InGaZnO$_{4}$ with an amorphous structure, O atom (bonded to 1 Ga and 2 Zn; 2.11 Å from the defect) at interstitial H (charge +1; as a hydroxyl; nearest metals Zn at 2.5 Å, Zn at 2.5 Å, In at 2.6 Å, Zn at 2.7 Å and Ga at 3.1 Å); LAK on r2SCAN geometries (remark: such values missed their lab check; a learned potential made the glass; includes a lasting rearrangement of the glass; the sign means little, as η is near 1); C_Q(¹⁷O): -3.34 MHz
gaseous Rh(MeCp)(C4H6), C4H6: butadiene; ωB97M-V//PBE0-D3(BJ); ground-state multiplicity: 1
amorphous oxide with a metal composition of In:Ga:Zn = 4:2:3, O atom (bonded to 2 In and 2 Zn; 2.95 Å from the defect) at an O vacancy (charge 0; the missing O was bonded to 3 In and 1 Zn; nearest metals In at 1.7 Å, In at 2.1 Å, Zn at 2.4 Å, In at 2.7 Å and Zn at 3.1 Å); LAK on r2SCAN geometries (remark: such values missed their lab check; a learned potential made the glass; it may ionize in a larger cell); C_Q(¹⁷O): -3.27 MHz
hydroxylated monoclinic ZrO$_{2}$ ($\bar{1}$11) surface with a bridging OH density of 4.5 nm⁻², reaction O-H* + HfCl4 → O-HfCl3* + HCl, lateral cell area: 1.33 nm²; optB88-vdW//r2SCAN+rVV10 (remark: r2SCAN+rVV10 missed its lab check on barriers; a higher saddle may lie on the way; an unconfirmed saddle; includes a rearrangement of the surface; the saddle covers only part of the step; the saddle may be that of another motion); barrier height measured from the adsorbed state: 1.03 eV
R3m InGaZnO$_{4}$ with 11.1% of the Ga atoms replaced by Nb (1.4×10²¹ cm⁻³), layered Ga/Zn ordering, periodically repeated neutral impurities of C$_{s}$ symmetry, r2SCAN lattice of the pure host crystal, spin-orbit coupling not included; LAK on r2SCAN geometries (remark: not checked against measurements; another form is close in energy, and other methods may prefer it); electron–dopant scattering potential (rms matrix element × cell volume) for states 0.73 Å⁻¹ apart and 1.51 eV from the band edge: 51 eV Å³
lithium- and tantalum-codoped wurtzite AlN, with 16.7% and 16.7% of cation sites occupied, respectively, fully relaxed Al$_{32}$Li$_{8}$Ta$_{8}$N$_{48}$ supercell, one special quasi-random structure; r2SCAN+rVV10; mean Born effective charge of nitrogen at right angles to the c axis: -2.62 e; mean Z*$_{zz}$ of N (z ∥ c): -2.98 e
amorphous oxide with a metal composition of In:Ga:Zn = 1:2:1, O atom (bonded to 2 In and 1 Ga; 2.74 Å from the defect) at interstitial H (charge -1; as H on metal; nearest metals In at 1.8 Å, Ga at 2.2 Å, Ga at 2.7 Å, Zn at 3.1 Å and In at 3.1 Å); r2SCAN (remark: not checked against measurements; a learned potential made the glass; usually not the lowest form at this charge; without the cell's charged background, about 0.2 eV higher per unit of positive charge; with the core hole its sign may differ); O 1s binding energy shift in the initial-state approximation, relative to the O mean in the pristine film: -0.58 eV; ΔE$_{B}$(O 1s, initial state) with respect to the same site in the defect-free cell: -0.10 eV
unsupported ($\bar{1}$11) nanosheet comprising 6 cationic layers of m-ZrO$_{2}$ (P21/c), bare slab, 2 Y_Zr + 1 V_O per 44 Å² cell, Y in the middle layers; LDA on r2SCAN+rVV10 geometries (remark: not checked against measurements); dopant solution energy (bixbyite Y$_{2}$O$_{3}$ consumed, monoclinic ZrO$_{2}$ formed): 0.635 eV per Y; magnitude of the dopant-induced change in the vacuum potential step across the slab: 0.37 eV
beta-silicon nitride, Sb-on-N substitution (SbN), charge -3, spin 1/2, on the N site with 3 Si at a mean 1.74 Å, about C1 symmetry, nucleus: Si with 3 N at 1.82 to 1.84 Å and 1 Si at 2.40 Å, 3.04 Å from the atom with the most spin; DD-PBE0 on HSE06 geometries (remark: this charge is never the stable one); net unpaired spin inside the atomic Voronoi polyhedron: 0.102 electrons
aqueous cleavage of the Sn-O bond of Sn(OH)3-OGa(OH)2(H2O) (a cluster model of an oxide of In, Ga, Zn or Sn, such as IGZO or ITO) by HF2⁻, 3 additional explicit water molecules, 1 M etchant, pathway in which the metal first binds the incoming group; r2SCAN-D4/SMD//B3LYP-D4 (remark: this method missed its lab check; the change with temperature is unreliable; the metal has fewer neighbors than in many solids, so may react far more easily than its film; the metal may hold too few waters; ωB97M-V's barriers on metals are below measured ones; forms with a further bridge, which can be much lower, were left out); log₁₀(k$_{TST}$/s⁻¹) per bond (80 °C, [etchant] = 1 M): 6.2
wurtzite AlN(0001) capacitor with short-circuited Cu(110) electrodes, t$_{FE}$ = 8 cation layers, Cu (fcc) strained to the FE, abrupt interfaces, single domain, P pointing toward higher layer numbers; r2SCAN+rVV10 (remark: not checked against measurements); out-of-plane polar offset Δz(cation–anion) at cation plane 1: 0.55 angstrom; out-of-plane polar offset Δz(cation–anion) at cation plane 2: 0.57 angstrom; out-of-plane polar offset Δz(cation–anion) at cation plane 3: 0.57 angstrom; out-of-plane polar offset Δz(cation–anion) at cation plane 4: 0.57 angstrom; out-of-plane polar offset Δz(cation–anion) at cation plane 5: 0.57 angstrom; out-of-plane polar offset Δz(cation–anion) at cation plane 6: 0.57 angstrom
Σ19 (532)[$\bar{1}$11] symmetrical tilt grain boundary in body-centered cubic tantalum; r2SCAN (remark: not checked against measurements; may depend on the cell's size); separation energy per unit area with respect to the crystal's relaxed free surfaces: 4.73 J m⁻²
uncovered (110) face of molybdenum, surface Mo atom (bonded to 10 Mo, and to O of the adsorbate; level with the adsorbate-free surface's top heavy atom; one of 3 alike) beside intact adsorbed EtCOOH, adsorbate coverage of 0.89 per nm²; r2SCAN on r2SCAN+rVV10 geometries; initial-state Bader charge of Mo (no core hole): 0.20 e; Bader charge on Mo in the core-hole state, including the charge of the hole: -0.23 e; initial-state ΔBE(Mo 3d5/2) range across like atoms (max − min): 0.09 eV
gas-phase dissociative electron attachment e⁻ + TiCp2 → TiCp⁻ + Cp; r2SCAN-D4//ωB97X-D3(BJ) (remark: not checked against measurements; a ground state's spin is unsure; an electronic state is unsure); thermochemical threshold at 0 K: 4.30 eV
zinc blende gallium phosphide [#216], F-on-P substitution (FP), charge state +2, off-center F, free-carrier scattering neglected, defect concentration 1×10²⁰ cm⁻³; PBEsol (partly with r2SCAN force constants) + T-matrix and Boltzmann transport (remark: the same calculation in r2SCAN missed its lab check on dopants that give free carriers; the defect's scattering is probably a little low); 200 K lattice thermal conductivity: 35.7 W/m-K; 400 K lattice thermal conductivity: 21.0 W/m-K; 600 K lattice thermal conductivity: 15.4 W/m-K
one added water molecule (whole or as two hydroxyls) in amorphous In-Zn oxide (In:Zn = 1:3), averaged over void-adjacent sites; HISS (remark: a learned potential made the glass; not checked against measurements, and a related check on crystals missed; the sites that gave a value needn't be typical); dissociation energy ΔE$_{diss}$ (intact molecule → two hydroxyls): -0.47 eV
ZnO:Ti (P63mc, [Ti] = 2.6×10²¹ cm⁻³, 6.25% of Zn sites), neutral dopants arranged periodically, fixed undoped r2SCAN cell, without spin-orbit interaction; TASK on r2SCAN geometries (remark: the same calculation in HSE06 missed its lab check; dopant states pin the Fermi level, so the carrier count is an estimate); shift of the absorption onset to higher energy on filling the rigid bands of the undoped host with as many electrons: 1.728 eV; m*$_{opt}$ (undoped host, rigid bands, same electron concentration): 0.527 m0; unscreened intraband plasma energy ħω_p of the dopant-free host with the Fermi level rigidly shifted to the same electron density: 2.34 eV
Ir(111)-(2×2) with 0.25 ML of O in fcc sites, surface Ir atom (bonded to 9 Ir, and to F of the adsorbate; 1.3 Å below the adsorbate-free surface's top heavy atom) beside intact adsorbed BF3, adsorbate coverage of 0.98 per nm²; r2SCAN ΔSCF on r2SCAN+rVV10 geometries (remark: its lab check passed, but had no case like this; a bond of the surface opens); iridium 4f7/2 electron binding energy below the Fermi level after calibration against a single experimental peak: 60.51 eV; Ir 4f7/2 binding energy shift relative to the substrate peak: -0.30 eV; ΔBE_initial(Ir 4f7/2) vs. substrate peak: -0.31 eV; final-state term of ΔE$_{B}$(Ir 4f7/2) relative to the substrate peak: 0.01 eV
gaseous InMe(OPh), name: methyl(phenoxo)indium; ωB97M-V//ωB97X-D3(BJ) (remark: not checked against measurements); adiabatic ionization potential: 6.64 eV
2H-WS$_{2}$ (space group P63/mmc) with Ta replacing 3.12% of the W atoms (5.7×10²⁰ cm⁻³), bulk layered compound, periodic impurities in the neutral charge state, lattice vectors from r2SCAN+rVV10 before doping, SOC off; HSE06 on r2SCAN+rVV10 geometries (remark: not checked against measurements); dopant-induced VB edge shift (host-core reference): 0.119 eV; unfolded spectral weight of the valence band maximum: 97 %; Ta character at the top of the valence band: 2.8 %; ΔE$_{CBM}$ (doped minus undoped, host cores aligned): 0.031 eV; spectral weight retained by the conduction band edge: 98 %; Ta character of the CBM: 0.5 %
amorphous oxide with a metal composition of In:Ga:Zn = 2:1:2, In atom (with a share of the trapped electrons; neighbours O at 2.14, 2.28 and 2.50 Å; nearest metal Zn at 2.94 Å; 2.51 Å from the defect) at an O vacancy holding one H (charge -1; as H on metal; the missing O was bonded to 1 In, 1 Ga and 1 Zn; nearest metals Ga at 1.8 Å, Zn at 2.0 Å, In at 2.5 Å, Zn at 3.0 Å and Zn at 3.3 Å); r2SCAN (remark: a learned potential made the glass; it may ionize in a larger cell; metals trap two of the electrons, and in HSE06 such forms are almost never as stable as charge +1; includes a lasting rearrangement of the glass); additional s electron count in the atom's sphere compared with its defect-free value: 0.30
O vacancy near the interface of amorphous Al$_{2}$O$_{3}$ on the (001) surface of bixbyite In$_{2}$O$_{3}$, 4.7 Å into the bixbyite In2O3 from interface 1, total charge 0, reaction: the O vacancy + H2 → 2 H on its cations; HISS (remark: one path at one site in one model; an end point may not be fully relaxed; not checked against measurements); transition-state energy, E$_{TS}$, with the bare neutral site and H$_{2}$ in the gas phase as the energy zero: 1.74 eV; final-state energy relative to the isolated neutral site and gas-phase H$_{2}$: 0.11 eV
TiTaN2 [I41/amd], W migration by the interstitial mechanism, an ordered alloy; PBEsol on r2SCAN geometries (remark: not checked against measurements); energy barrier for migration parallel to [100]: 1.30 eV; 3D migration barrier: 1.30 eV; solution energy at the highest saddle point, relative to bulk W: 11.14 eV
gas-phase reaction Cu(OEt) → CuH + MeCHO; ωB97M(2)//PBE0-D3(BJ) (remark: not checked against measurements); ΔH‡_298K for a single step: 100.4 kJ/mol